First-principles data

Task: estimate the ωB97X-D3(BJ) result for gaseous AlMe(nPr)⁺ (singlet, cation of: methyl(propyl)aluminium).
Answer: zero-point vibrational energy 3.515 eV

Task: estimate the ωB97X-D3(BJ) result for gaseous TeCl(OiPr)⁺ (doublet, cation of: chloro(isopropoxo)tellurium) (remark: the ion is at best metastable).
Answer: zero-point vibrational energy 2.716 eV

Task: estimate the ωB97X-D3(BJ) result for gaseous Ga(NHMe)3 (name: tris(methylamido)gallium).
Answer: zero-point vibrational energy 4.408 eV

Task: estimate the ωB97X-D3(BJ) result for gaseous MgEtCl⁺ (doublet, cation of: chloro(ethyl)magnesium).
Answer: zero-point vibrational energy 1.715 eV

Q: What does ωB97X-D3(BJ) give for gaseous CFI2⁻ (singlet, anion of: fluorodiiodomethyl radical)?
A: The zero-point vibrational energy is 0.151 eV.

Q: What does ωB97X-D3(BJ) give for gaseous OF⁻ (singlet, anion of: oxygen monofluoride)?
A: The zero-point vibrational energy is 0.052 eV and the harm. freq. is 845 cm^-1.

Task: estimate the ωB97X-D3(BJ) result for gaseous CoCp(CO)(N2)⁺ (doublet, cation of: carbonyl(cyclopentadienyl)(dinitrogen)cobalt).
Answer: zero-point vibrational energy 2.782 eV

Task: estimate the ωB97X-D3(BJ) result for gaseous FCN⁺ (doublet, cation of: cyanogen fluoride).
Answer: zero-point vibrational energy 0.268 eV

Task: estimate the ωB97X-D3(BJ) result for gaseous SiH2(OMe)⁺ (singlet, cation of: dihydrido(methoxo)silicon).
Answer: zero-point vibrational energy 1.615 eV, lowest harmonic wavenumber ν̃_min 119 cm^-1 and highest normal-mode frequency (harmonic) 3220 cm^-1

Task: estimate the ωB97X-D3(BJ) result for gaseous W(CO)(N2)⁻ (doublet, anion of: carbonyl(dinitrogen)tungsten).
Answer: zero-point vibrational energy 0.416 eV, lowest harmonic wavenumber ν̃_min 90 cm^-1 and highest normal-mode frequency (harmonic) 2004 cm^-1

Q: What does ωB97X-D3(BJ) give for gaseous B2Br4⁺ (doublet, cation of: diboron tetrabromide)?
A: The zero-point vibrational energy is 0.289 eV, the lowest harmonic wavenumber ν̃_min is 36 cm^-1 and the highest normal-mode frequency (harmonic) is 997 cm^-1.

Task: estimate the ωB97X-D3(BJ) result for gaseous ZnClI (name: chloroiodozinc).
Answer: zero-point vibrational energy 0.054 eV

Task: estimate the ωB97X-D3(BJ) result for gaseous GaCl2(OH2) (name: aquadichlorogallium).
Answer: zero-point vibrational energy 0.745 eV, lowest harmonic wavenumber ν̃_min 109 cm^-1 and highest normal-mode frequency (harmonic) 3857 cm^-1

Q: What does ωB97X-D3(BJ) give for gaseous RuHF⁻ (quartet, anion of: fluorohydridoruthenium)?
A: The zero-point vibrational energy is 0.168 eV.

Task: estimate the ωB97X-D3(BJ) result for gaseous AsMe2Ph⁺ (doublet, cation of: dimethyl(phenyl)arsine).
Answer: zero-point vibrational energy 4.535 eV

Q: What does ωB97X-D3(BJ) give for gaseous In(NMe2)2⁺ (singlet, cation of: bis(dimethylamido)indium) (remark: a ground state's spin is unsure)?
A: The zero-point vibrational energy is 4.481 eV.

Q: What does ωB97X-D3(BJ) give for gaseous Ta(NEt2)2 (name: bis(diethylamido)tantalum)?
A: The zero-point vibrational energy is 7.589 eV.

Q: What does ωB97X-D3(BJ) give for gaseous GeCl3(OEt)⁺ (doublet, cation of: trichloro(ethoxy)germane) (remark: the ion is at best metastable)?
A: The zero-point vibrational energy is 1.996 eV.

Q: What does ωB97X-D3(BJ) give for gaseous TiCp2Cl⁺ (singlet, cation of: chlorobis(cyclopentadienyl)titanium)?
A: The zero-point vibrational energy is 4.732 eV.

Task: estimate the ωB97X-D3(BJ) result for gaseous TaF3Cl (name: chlorotrifluorotantalum).
Answer: zero-point vibrational energy 0.200 eV, lowest harmonic wavenumber ν̃_min 116 cm^-1 and highest normal-mode frequency (harmonic) 696 cm^-1

Task: estimate the ωB97X-D3(BJ) result for gaseous RhCp(C2Me2)⁻ (doublet, anion of: (2-butyne)(cyclopentadienyl)rhodium).
Answer: zero-point vibrational energy 4.574 eV

Task: estimate the ωB97X-D3(BJ) result for gaseous GaMe2(NCO)⁻ (doublet, anion of: (isocyanato)dimethylgallium).
Answer: zero-point vibrational energy 2.265 eV

Q: What does ωB97X-D3(BJ) give for gaseous AlMe2(Me-amd) (name: (N,N'-dimethylacetamidinato)dimethylaluminium)?
A: The zero-point vibrational energy is 5.554 eV.

Task: estimate the ωB97X-D3(BJ) result for gaseous CHBrI⁻ (singlet, anion of: bromoiodomethyl radical).
Answer: zero-point vibrational energy 0.380 eV